Simulation summary

With r2SCAN+rVV10, we obtain for Sr$_{2}$Sb$_{2}$S$_{5}$ in Ima2, orthorhombic an avg. Bader charge (Sr) of 1.57 e, an avg. Bader charge (Sb) of 1.21 e and an avg. Bader charge (S) of -1.11 e. With r2SCAN meta-GGA, we obtain for PdCu$_{4}$ in P4$_{2}$/m, tetragonal an avg. Bader charge (Pd) of -0.38 e and an avg. Bader charge (Cu) of 0.09 e. Calculations on Ca$_{2}$IrGa$_{3}$ in P6$_{3}$/mmc, hexagonal with r2SCAN meta-GGA yield a plasma frequency of 3.66 eV, a Fermi velocity v$_{F}$ (rms) of 4.95 ×10⁵ m/s, an electrical resistivity times electron MFP of 18.9 ×10⁻¹⁶ Ω m², a plasma frequency along the direction where it is lowest of 3.39 eV, a largest intraband plasma frequency of 3.79 eV and a figure of merit ρλ along the optimal transport axis of 17.8 ×10⁻¹⁶ Ω m². Calculations on Mg$_{6}$In$_{5}$Sn in Immm, orthorhombic with r2SCAN meta-GGA yield a L* value of 92, an a* of -2, a yellowness (b*) of 0.00 and a chroma (C*$_{ab}$) of 2. Calculations on Rh4Pt3Sn in C2/m with r2SCAN meta-GGA yield a volume-normalized absorption cross section of a small nanosphere in water (400–700 nm) of 12 μm²/μm³ and a volume-normalized absorption cross section of a small nanosphere in water (700–1350 nm) of 2.4 μm²/μm³. Calculations on YMnCoSi$_{2}$ in I$\bar{4}$m2, tetragonal with r2SCAN meta-GGA yield a V$_{zz}$(Co) of 1.49 ×10²¹ V/m², a quadrupole asymmetry parameter for cobalt of 0.00, a magnitude of C$_{Q}$(Co) of 15.2 MHz, a position of the highest-frequency peak in the cobalt NQR spectrum of 3.25 MHz, a V$_{zz}$(Si) of 1.92 ×10²¹ V/m² and a quadrupole asymmetry parameter for silicon of 0.80. Calculations on CrMnRuGe in F$\bar{4}$3m, cubic with r2SCAN meta-GGA yield an unscreened plasma energy of the conduction electrons of 3.77 eV, a lowest bulk plasmon energy of 19.23 eV, a solar absorptance α$_{s}$ (opaque) of 52 %, a visible light transmittance of a 10 nm film of 22 % and an average interband ε₂ between 800 and 2500 nm of 12. Calculations on Rb2BaNp2O7 in I4/mmm with r2SCAN+U yield a number of 4p electrons per rubidium atom in filled states of 5.9, a band center ε_4p − E$_{VBM}$ of occupied Rb states of -10.98 eV, a number of 5p electrons per barium atom in filled states of 5.9, a band center ε_5p − E$_{VBM}$ of occupied Ba states of -12.35 eV, a number of 6d electrons per neptunium atom in filled states of 1.6 and a band center ε_6d − E$_{VBM}$ of occupied Np states of -4.17 eV. Calculations on La$_{2}$YNi$_{4}$Ga$_{2}$ in C2/m, monoclinic with r2SCAN meta-GGA yield a ρλ along the worst axis of 30.9 ×10⁻¹⁶ Ω m². With r2SCAN+U, we obtain for BaLa$_{3}$Mn$_{4}$O$_{10}$ in Cc, monoclinic an electron effective mass along [001] of 1.8 mₑ and a m$_{e}$*[010] of 2.3 mₑ. With r2SCAN meta-GGA, we obtain for Cu$_{5}$Au$_{4}$ in I4/mmm, tetragonal a Cu 3d partial density of states at the Fermi level per eV per Cu atom of 0.094 and an Au 5d partial density of states at the Fermi level per eV per Au atom of 0.082. Calculations on La2TiVO6 in P21/c with r2SCAN+U yield a bulk modulus of 165 GPa. Calculations on CeNiV2O8 in P-3m1 with r2SCAN+U yield a V$_{zz}$(Ni) of 0.066 ×10²¹ V/m², a quadrupole asymmetry parameter for nickel of 0.00, a magnitude of C$_{Q}$(Ni) of 0.260 MHz, a position of the highest-frequency peak in the nickel NQR spectrum of 0.130 MHz, a V$_{zz}$(V) of -0.26 ×10²¹ V/m² and a quadrupole asymmetry parameter for vanadium of 0.00. With r2SCAN meta-GGA, we obtain for ZrIr3 in P63/mmc a spectral reflectance R(λ) at 450 nm of 54 %, a spectral reflectance R(λ) at 550 nm of 54 %, a spectral reflectance R(λ) at 633 nm of 55 % and a spectral reflectance R(λ) at 650 nm of 54 %. Calculations on Pd$_{2}$Zn$_{3}$Si in Fd$\bar{3}$m, cubic with r2SCAN meta-GGA yield a C11 of 209 GPa, a C12 of 102 GPa and a C44 of 43.0 GPa. Calculations on NbAuZn$_{2}$ in P4/mmm, tetragonal with r2SCAN meta-GGA yield a mean atoms-in-molecules (AIM) basin volume for Nb of 16.6 Å3, a mean atoms-in-molecules (AIM) basin volume for Au of 19.2 Å3 and a mean atoms-in-molecules (AIM) basin volume for Zn of 13.6 Å3. Calculations on Mo5MnRh6 in Cmmm with r2SCAN meta-GGA yield a maximum local spin magnetic moment μ$_{spin}$ within a sphere of 3.64 Bohr magnetons. With r2SCAN+rVV10, we obtain for Rb3AuAt2 in Immm a mean atoms-in-molecules (AIM) basin volume for Rb of 30.8 Å3, a mean atoms-in-molecules (AIM) basin volume for Au of 56.9 Å3 and a mean atoms-in-molecules (AIM) basin volume for At of 68.9 Å3. Calculations on CaSe2O6 in P21/c with r2SCAN meta-GGA yield a VB1–VB2 splitting of 0.00 eV. Calculations on TiNb$_{2}$V$_{2}$B$_{6}$ in Cmmm, orthorhombic with r2SCAN meta-GGA yield a C11 of 605 GPa, a C12 of 109 GPa, a C13 of 135 GPa, a C22 of 584 GPa, a C23 of 139 GPa and a C33 of 498 GPa. Calculations on melilite-type K$_{2}$CoV$_{2}$O$_{7}$ with HSE06 hybrid DFT yield a largest absolute integrated magnetization in any Co atomic sphere of 2.51 Bohr magnetons. With r2SCAN meta-GGA, we obtain for BaIrGa$_{3}$ in Imma, orthorhombic a number of 5p electrons per barium atom in filled states of 5.9, an occupied Ba 5p band center relative to the Fermi level of -14.06 eV, a number of 5d electrons per iridium atom in filled states of 8.1, an occupied Ir 5d band center relative to the Fermi level of -3.27 eV, a number of 4s electrons per gallium atom in filled states of 1.2 and an occupied Ga 4s band center relative to the Fermi level of -6.73 eV. Calculations on recoil-free γ-ray resonance absorption by ruthenium-99 in FeRuPt$_{14}$ in Amm2, orthorhombic with r2SCAN meta-GGA yield an isomer shift at Ru nuclei with respect to a metallic Ru absorber of -0.37 mm/s, a quadrupole coupling eQV_zz at the Ru site of -0.35 mm/s, a V$_{zz}$(Ru) of -4.47 ×10²¹ V/m² and a quadrupole asymmetry parameter for ruthenium of 0.46. Calculations on Na$_{2}$HP$_{3}$O$_{9}$ in P$\bar{1}$, triclinic with r2SCAN meta-GGA yield an E$_{f}$ of -2.25 eV/atom.